Computed values

Sr2FeReO6 [C2/m]
functional: r²SCAN+U
mean atoms-in-molecules (AIM) basin volume for Sr: 15.8 Å³
mean atoms-in-molecules (AIM) basin volume for Fe: 8.6 Å³
mean atoms-in-molecules (AIM) basin volume for Re: 9.2 Å³
mean atoms-in-molecules (AIM) basin volume for O: 12.5 Å³

TlCaAsCl6 [P312]
functional: HSE06
calculated Eg: 3.69 eV

K2HgPo [Fm-3m]
functional: r²SCAN+rVV10
K–Hg nearest-neighbor distance: 3.60 Å
K–Po nearest-neighbor distance: 3.60 Å

Pd2PtSb4 [C2/m]
functional: r2SCAN
reflectance at 450 nm: 63 %
reflectance at 550 nm: 63 %
reflectance at 633 nm: 63 %
reflectance at 650 nm: 63 %

NbOBr2 [C2]
functional: HSE06
calculated Eg: 1.78 eV

ZrTi2Se6 [C2/m]
functional: r²SCAN+rVV10
CIELAB lightness L*: 66
a*: 13
b* coordinate in CIELAB colour space: 15
C*: 19

RbLiPbI4 [P2_1/m]
functional: r²SCAN+rVV10
Li–I nearest-neighbor distance: 2.66 Å
Pb–I nearest-neighbor distance: 3.17 Å
Rb–I nearest-neighbor distance: 3.50 Å

LiScMo2O8 [P-3m1]
functional: r2SCAN
energy above the hull (EAH): 50 meV atom⁻¹
energy of cohesion: 5.82 eV per atom
mass density: 3.66 g/cm3
measured: LiScMo2O8 (phase not stated): density 3.5 g/cm³ (single crystal)